Simulation summary

Crystal  Case  Method  Remark  Result
Si(100) (2×1) reconstructed surface with every dimer atom capped by one H  reaction Si-H* + EtOH → Si-OEt* + H2 (EtOH = ethanol), 1.18 nm² cell  r2SCAN+rVV10  -  H-H separation at the saddle point (bond formed in the reaction) 1.16 Å; O–Si separation at the saddle point for the bond that forms 1.86 Å; Si–H separation at the saddle point for the bond that breaks 1.79 Å; O–H separation at the saddle point for the bond that breaks 1.12 Å; lower limit on the imaginary-mode wavenumber at the TS 1093 cm⁻¹
otherwise Cl-covered Si(001)-2×1 with rebonded SB steps  reaction H* + H* → H2(g) (recombinative desorption) at two neighbouring rebonded atoms at a step's foot (Ge-H and Ge-H), 4.73 nm² cell  r2SCAN+rVV10  -  d(H–H) at the TS (bond formed) 0.79 Å; transition-state interatomic distance of the Ge–H bond broken in the reaction, smaller of two values 2.32 Å; transition-state interatomic distance of the Ge–H bond broken in the reaction, larger of two values 2.32 Å; lower bound on ν‡ (imaginary mode, absolute value) 244 cm⁻¹
otherwise clean Si0.75Ge0.25(001)-2×1 with its in-plane lattice constant fixed to that of Si (strain −1.0%)  reaction H* + H* → H2(g) (recombinative desorption) at the two atoms of one dimer (Si-H and Ge-H), 2.36 nm² cell  r2SCAN+rVV10  one random arrangement of the alloy; other bonds change too; the surface rearranged as it relaxed  d(H–H) at the TS (bond formed) 1.04 Å; transition-state interatomic distance of the Si–H bond broken in the reaction 1.63 Å; transition-state interatomic distance of the Ge–H bond broken in the reaction 2.08 Å; lower bound on ν‡ (imaginary mode, absolute value) 957 cm⁻¹
H-terminated Si(001)-(2×1) with a single C atom as the dimer partner of the first atom  reaction H* + H* → H2(g) (recombinative desorption) at neighbouring atoms of two dimers in one row (Si-H and Si-H), 2.36 nm² cell  r2SCAN+rVV10  -  d(H–H) at the TS (bond formed) 0.80 Å; transition-state interatomic distance of the Si–H bond broken in the reaction, smaller of two values 2.31 Å; transition-state interatomic distance of the Si–H bond broken in the reaction, larger of two values 2.32 Å; lower bound on ν‡ (imaginary mode, absolute value) 285 cm⁻¹